Computed values

formula & symmetry & method & remark & top zone-centre optical mode [cm^-1] \\
\hline
trigonal ordered CuIn$_{0.5}$Ga$_{0.5}$O$_2$ & P-3m1, #164 & PBE+U & without LO-TO splitting & 687 \\